Computed values

| Formula | Space group | Case | Functional | Remark | Result |
|---|---|---|---|---|---|
| V<sub>2</sub>W<sub>5</sub> | C2/m | - | hybrid DFT (HSE06) | doubtful: it includes the strain energy of another functional's geometry | formation energy per atom -0.10 eV/atom |
| ScCoGe | P-62m | (10-10) slab, 22.0 Å film | HSE12s | - | density of electronic states g(E) within roughly 0.2 eV on either side of the Fermi level 0.320 states/eV per atom |
| Hf<sub>3</sub>Ta<sub>4</sub>C<sub>7</sub> | P-1 | Zr replacing Hf (site 2 of 2), 1 in 6 | DFT (r2SCAN) | - | density of electronic states g(E) within roughly 0.4 eV on either side of the Fermi level 0.258 states/eV per atom |
| Ag7Cu2 | C2/m | neutral Cu vacancy, 36-atom cell | DFT (r2SCAN) | - | density of electronic states g(E) within roughly 0.4 eV on either side of the Fermi level 0.283 states/eV per atom |
| NiCu<sub>8</sub>Al<sub>3</sub> | C2 | Li replacing Cu (site 5 of 5), 1 in 32 | BEEF-vdW | - | density of electronic states g(E) within roughly 0.4 eV on either side of the Fermi level 0.343 states/eV per atom |
| ordered PtGe<sub>0.5</sub>Sn<sub>0.5</sub> | Pmmn | neutral Pt vacancy defect, 32-atom cell, from the pure elements | PET-OMat-S (machine-learned potential) | - | formation enthalpy 1.17 eV |
| HfZr<sub>2</sub>TaS<sub>8</sub> | C2/m | - | HSE06+D3(BJ) | - | density of electronic states g(E) within roughly 0.4 eV on either side of the Fermi level 0.217 states/eV per atom |
| Ca3Ir2B | C2/c | (100) surface, 9.0 Å film | hybrid DFT (HSE06) | - | calculated band-gap energy 0.00 eV |
| LaYCu<sub>4</sub>Si<sub>4</sub> | Cmmm | - | vdW-DF3-opt2 | - | mean atomic volume 16.2 Å³/atom |
| monoclinic silver(I) carbonate | - | Pb replacing Ag, 1 in 12 | DFT (r2SCAN) | - | unit cell dimension a 3.208 Å; b lattice parameter 9.770 Å; lattice parameter c 4.931 Å; avg. dopant–NN distance (3 neighbors) 2.438 Å; volumetric strain based on volume per atom 2.644 % |
| RuInI<sub>6</sub> | C2 | - | PBEsol+SOC | - | net spin moment 0.11 μ_B/atom |
| La<sub>2</sub>CoPtO<sub>6</sub> | P2<sub>1</sub>/c | neutral H interstitial, 40-atom cell | DFT (r2SCAN) | - | total spin moment m<sub>s</sub> of the cell 11 μ_B; maximum site-projected spin moment 2.542 μ_B |
| Ag4Al3 | R3 | - | PET-MAD-S 1.6 (machine-learned potential) | - | K<sub>0</sub> 89 GPa |
| Sc<sub>4</sub>FeTe | C2/c | (001) slab, 10.1 Å film | DFT-PBEsol | - | work function φ 3.22 eV |
| FeCo<sub>2</sub>Ni<sub>2</sub> | I4mm | - | DFT-PBEsol | - | net spin moment 1.38 μ_B/atom |
| SrGa<sub>2</sub>S<sub>2</sub>Se<sub>2</sub> | Cccm | neutral Ga vacancy defect, 42-atom cell | MS1 | - | total spin moment m<sub>s</sub> of the cell 1 μ_B; maximum site-projected spin moment 0.311 μ_B |